DFT results

[r²SCAN+U] Rb2CuFeCl6 (Fm-3m): electron density of states mass = 3.3 m_e, effective density of conduction states at 300 K = 1.5e+20 per cm³, distance to the next conduction band of its spin = 0.37 eV, hole mass = 0.60 m_e, hole density of states mass = 1.3 m_e, effective density of valence states at 300 K = 3.5e+19 per cm³
[r²SCAN+U] orthorhombic CaMg₁₄CrO₁₆ (Pmmm): electron density of states mass = 1.6 m_e, effective density of conduction states at 300 K = 5.3e+19 per cm³, distance to the next conduction band of its spin = 0.37 eV, distance to the conduction bottom of the other spin = 0.43 eV, hole mass = 6.1 m_e, hole density of states mass = 5.2 m_e
[r2SCAN] triclinic Na₂Li₈U₁₁W₂O₄₄ (P1̄): electron density of states mass = 20 m_e, effective density of conduction states at 300 K = 2.2e+21 per cm³, distance to the next conduction band = 0.13 eV, hole mass = 7.4 m_e, hole density of states mass = 5.4 m_e, effective density of valence states at 300 K = 3.2e+20 per cm³
[r2SCAN] KNb13O33 (C2/m): electron density of states mass = 1.6 m_e, effective density of conduction states at 300 K = 4.9e+19 per cm³, distance to the next conduction band = 0.11 eV, hole mass = 7.9 m_e, hole density of states mass = 6.7 m_e, effective density of valence states at 300 K = 4.3e+20 per cm³
[r²SCAN+rVV10] Tl2AgTaS4 (P21/c): electron density of states mass = 2.8 m_e, effective density of conduction states at 300 K = 1.2e+20 per cm³, distance to the next conduction band = 0.06 eV, hole mass = 0.98 m_e, hole density of states mass = 2.2 m_e, effective density of valence states at 300 K = 7.9e+19 per cm³
[r²SCAN+rVV10] triclinic K₁₁Cd₂Sb₅ (P1̄): electron density of states mass = 0.19 m_e, effective density of conduction states at 300 K = 2e+18 per cm³, distance to the next conduction band = 0.48 eV, hole mass = 9.9 m_e, hole density of states mass = 9.0 m_e, effective density of valence states at 300 K = 6.7e+20 per cm³
[r²SCAN+U] monoclinic SrFeO₃ (P2₁/m): electron density of states mass = 2.1 m_e, effective density of conduction states at 300 K = 7.9e+19 per cm³, distance to the next conduction band of its spin = 1.99 eV, hole mass = 6.1 m_e, hole density of states mass = 9.2 m_e, effective density of valence states at 300 K = 7e+20 per cm³
[r²SCAN+rVV10] tetragonal Al₂SbTe₄ (P4/nnc): electron density of states mass = 3.9 m_e, effective density of conduction states at 300 K = 2e+20 per cm³, distance to the next conduction band = 0.00 eV, hole mass = 0.71 m_e, hole density of states mass = 1.4 m_e, effective density of valence states at 300 K = 4.3e+19 per cm³
[r²SCAN+rVV10] BaSrMgSb2 (Cmc21): electron density of states mass = 0.41 m_e, effective density of conduction states at 300 K = 6.6e+18 per cm³, distance to the next conduction band = 1.16 eV, hole mass = 0.46 m_e, hole density of states mass = 0.60 m_e, effective density of valence states at 300 K = 1.2e+19 per cm³
[r2SCAN] α-Rb₂Al₂O(BO₃)₂: electron density of states mass = 0.50 m_e, effective density of conduction states at 300 K = 8.9e+18 per cm³, distance to the next conduction band = 1.04 eV, hole mass = 41 m_e, hole density of states mass = 18 m_e, effective density of valence states at 300 K = 1.9e+21 per cm³
[r2SCAN] Li4P2S6 (P-3m1): electron density of states mass = 1.5 m_e, effective density of conduction states at 300 K = 4.7e+19 per cm³, distance to the next conduction band = 0.01 eV, hole mass = 0.81 m_e, hole density of states mass = 1.3 m_e, effective density of valence states at 300 K = 3.6e+19 per cm³
[r2SCAN] cubic KLiBaZnF₆ (F4̄3m): electron density of states mass = 0.59 m_e, effective density of conduction states at 300 K = 1.1e+19 per cm³, distance to the next conduction band = 1.03 eV, hole mass = 3.4 m_e, hole density of states mass = 14 m_e, effective density of valence states at 300 K = 1.4e+21 per cm³